Calculated properties

Task: estimate the DFT-r2SCAN result for tetragonal Co2HfSi2 (I4/mmm) (+3% uniaxial strain along [110], other dimensions held) (remark: doubtful).
Answer: strain-induced change in total energy 13.17 meV per atom

Task: estimate the r2SCAN+D3(BJ) result for trigonal PoSbBr (P3m1).
Answer: calculated energy gap 0.4 eV

Task: estimate the DFT-HSE06 result for tetragonal TiMo5Al2 (P-4m2).
Answer: atomic volume 15 Å³ per atom

Q: What does DFT-r2SCAN give for orthorhombic ordered NaSi0.75Ge0.25 (Pmm2) (-1% biaxial strain in the (010) plane)?
A: The longest center-to-vertex distance in the Na coordination polyhedron is 3.784 Å and the lattice strain Δd/d_0 of the (010) planes is 0.653 %.